(0 1 0)-oriented orthorhombic NiGe surface, 3.4 Å film / PBE / work function φ: 4.82 eV
WC-type NbN in P-6m2, (11-20) surface, 8.8 Å film / r2SCAN / work function φ: 4.13 eV; vs experiment: NbN (phase not stated): work function = 3.92 eV
Ti3VSi2Ge2 in Pmmm, orthorhombic, Al_Ge, 1 in 8 / r2SCAN / length of lattice vector a: 3.594 Å / b-axis length: 4.369 Å / c-axis length: 7.520 Å / average nearest-neighbor distance at the 12-coordinate dopant site: 2.735 Å / change in average atomic volume: -0.357 %
Ta5VC6 in C2/m, (100) surface, 6.6 Å film / LDA / mean nearest-neighbour distance: 2.115 Å / slab thickness between the outermost nuclei: 4.525 Å / minimum distance between any two atoms: 2.038 Å